Computed values

According to ωB97M-V/SMD//B3LYP-D4 with no outer waters, [SnCl$_{4}$]²⁻(aq) (distorted seesaw, singlet) has an IAO charge on Sn of 0.75 e and a ⟨q$_{IAO}$⟩ of the Cl ligands of -0.69 e.